{"compound": "sodium at the Σ5 (210)[001] symmetric tilt grain boundary in bcc molybdenum", "system": "1 solute atom per 0.89 nm²", "method": "DFT (PBEsol)", "remark": "the same calculation in r2SCAN missed its lab check", "min E_seg vs. substitutional solute in bulk Mo (E_seg < 0: segregation favored) [eV]": -0.89}